Simulation summary

tetragonal Ag4Cu4Ir [#139] was studied in PET-OMat-S (machine-learned potential), where its elastic stiffness constant C44 equals 56.45 GPa, its isotropic Poisson ratio (VRH) equals 0.368, its longitudinal sound speed in the polycrystalline material equals 4.035 km/s, its v_t (polycrystal) equals 1.844 km/s and its Debye temperature from elastic constants equals 252.0 K.
Within PBEsol+SOC, Fe4CoPd2Ni [P4/mmm] is found to have an average DOS within approximately ±0.2 eV of the Fermi level of 0.819 states/eV per atom, a highest spin magnetic moment among all atomic sites of 2.687 Bohr magnetons and a magnitude of the largest atomic orbital magnetic moment of 0.058 Bohr magnetons.
Sc6Zr3SO2 [C2/m] was studied in HISS+SOC, where its calculated energy gap equals 0.00 eV.
Within TASK, rhombohedral COTe [#160] (remark: doubtful) is found to have a hole effective mass m_h* harmonically averaged over directions of 2.087 m_e.
rhombohedral Bi2CaO6Sn [#146] was studied in DFT-PBEsol, where its volume per atom equals 14.7 Å³/atom.
tetragonal RhZr2 [#139] was studied in BEEF-vdW, where its volume per atom equals 19.6 Å³/atom.
cubic GaMn2Mo [#225] was studied in DFT-PBEsol, where its bulk modulus equals 249 GPa.
cubic Ge6N6NiZn [#225] was studied in vdW-DF2 (remark: doubtful: it includes the strain energy of another functional's geometry), where its ΔE_f equals 1.08 eV/atom.
Within HSE06+D3(BJ), C2Cl16Si6 [P-1] (at 4.5 GPa) is found to have a calculated energy gap of 5.67 eV.
Within DFT (r2SCAN), tetragonal Cu4NiPt2Rh [#139] (-1.5% equibiaxial strain in (001)) is found to have a perpendicular strain ε_⊥ along the (001) normal of 2.349 %.
Within DFT (r2SCAN), Ti6PdSn [P3] is found to have an average DOS within approximately ±0.4 eV of the Fermi level of 1.083 states/eV per atom and a total energy with respect to the Pm-3-ordered phase of -21.27 meV/atom.
Within DFT (r2SCAN), Cd6S2Se3Te [Pm] (+0.8% uniaxial strain along [001]) is found to have an average electron effective mass of 0.10 m_e.
Within SevenNet-l3i5 (machine-learned potential), trigonal BaIrO6Rh [#162] is found to have a volume per atom of 15.4 Å³/atom.
Within TM, rhombohedral LiLuS2 [#166] (-4.5% equibiaxial strain in (0001)) is found to have a hole effective mass m_h* harmonically averaged over directions of 0.517 m_e, a ΔE vs. the undeformed cell of 47.64 meV/atom and an average in-plane stress (σ_xx + σ_yy)/2 (tensile > 0) of -8.474 GPa.
Within hybrid DFT (HSE06), Cd4SSe2Te [Amm2] (at 4 GPa) is found to have a calculated energy gap of 1.17 eV.
Within rSCAN, orthorhombic Cd2F5K [#71] is found to have a calculated energy gap of 4.02 eV.
hexagonal Ag3V [#194] was studied in DFT (LDA), where its average DOS within approximately ±0.2 eV of the Fermi level equals 1.055 states/eV per atom and its highest spin magnetic moment among all atomic sites equals 2.457 Bohr magnetons.
Within DFT (r2SCAN), trigonal CsI6MnSc [#149] is found to have a net magnetization of 0.56 μB per atom.
AgCu [R-3m] was studied in SCAN+rVV10, where its average DOS within approximately ±0.2 eV of the Fermi level equals 0.271 states/eV per atom and its mean carrier speed at the Fermi energy equals 12.81 10⁵ m/s.
CuAl2-type FeGe2 (under +1.5% shear between [110] and [001]) was studied in MACE-MPA-0 (machine-learned potential), where its ΔE vs. the undeformed cell equals 0.377 meV/atom and its stress in shear equals 0.548 GPa.
monoclinic C3LuY3 [#9] was studied in DFT (r2SCAN), where its volume per atom equals 17.0 Å³/atom.
tetragonal Cr2Ru3Sn [#123] was studied in DFT-PBEsol, where its net magnetization equals 0.51 μB per atom.
rhombohedral CoTiV3Zr [#160] was studied in DFT (r2SCAN), where its average DOS within approximately ±0.2 eV of the Fermi level equals 0.698 states/eV per atom.
monoclinic Ag4C4N4STe3 [#6] (+1.5% equibiaxial strain in (001)) was studied in evGW0@r2SCAN (remark: doubtful), where its optical constant k at λ = 589 nm equals 0.000.